DFT results

barium selenite in Pnma by DFT-r2SCAN → m_e* 2.90 m₀
GaFe2O4 in C2/c by r2SCAN+U → m_e* 10.00 m₀
VK2Cl4F2 in C2/m by r2SCAN+U → m_e* 20.00 m₀
C4H8Cl3MnN in Cmc2_1 by r2SCAN+rVV10 → m_e* 18.00 m₀
Sr2GeSe2S2 in Ama2 by r2SCAN+rVV10 → m_e* 0.56 m₀
IrCoZr2As2 in Pm by DFT-r2SCAN → m_e* 2.70 m₀
holmium thiophosphate in I4_1/acd by DFT-r2SCAN → m_e* 1.70 m₀
MnNi3Na4O8 in C2/m by r2SCAN+U → m_e* 3.10 m₀